Calculations on a S_{O} center (3-fold site) in PdAgO₃ (Cmmm, orthorhombic) (1/18 substitution) with r2SCAN+rVV10 (remark: doubtful: it includes the strain energy of another functional's geometry) yield a substitution energy E_sub of 1.2 eV.

Calculations on ordered NbW₀.₅Mo₀.₅ (F4̄3m, cubic) with DFT-PBEsol yield a calculated band gap of 0.0 eV.

Calculations on a (001) surface slab of Ti₅Ru₆As (~13 Å thick, indexed on the ordered crystal's axes, outermost Ti replaced by Hf) with SG4 yield a calculated band gap of 0.0 eV.

With DFT-PBEsol, we obtain for the (112̄0) surface plane of RbNaHg₂Br₆ (R3̄, rhombohedral) (d_slab = 10.7 Å) a mean nearest-neighbour distance of 2.699 Å, a film thickness (nucleus to nucleus) of 10.24 Å and a shortest nearest-neighbor distance of 2.501 Å.

Calculations on the (010) surface plane of MgCdHg₃Te₅ (Imm2, orthorhombic) (d_slab = 9.2 Å) with PET-OMAD-S (machine-learned potential) yield a surface energy γ of 0.2 J/m2.

Calculations on ZnGeSbAs (I2₁2₁2₁, orthorhombic) with vdW-DF3-opt2 yield an E_mix (ref. ZnGeAs₂ and ZnGeSb₂, both I4̄2d) of 25.02 meV atom⁻¹.

Calculations on Pb₂Ca₂SbBiS (I4mm, tetragonal) with DFT-HSE06 yield a formation enthalpy of -0.7 eV per atom.

With HISS, we obtain for the (110) surface plane of MgTaIrZn (F4̄3m, cubic) (d_slab = 13.3 Å) a calculated band gap of 0.0 eV.

With MACE-MPA-0+D3(BJ) (machine-learned potential), we obtain for Sb₂SSeTe (C2/m, monoclinic) a volume per atom of 28 Å3/atom.

Calculations on a neutral H interstitial in La6SiP2Se3 (C2/m) (36-atom cell) with HSEsol yield a mean density of states in a window of roughly ±0.4 eV centred on EF of 0.283 states/eV per atom.

With DFT-r2SCAN, we obtain for L10 VPt a mean density of states in a window of roughly ±0.4 eV centred on EF of 0.750 states/eV per atom.

Calculations on an O_{As} center (next to 1 Ga and 3 In) in In₂GaAlAs₄ (Pm, monoclinic) (1/16 substitution) with DFT-HSE06 yield a substitution energy E_sub of -0.6 eV.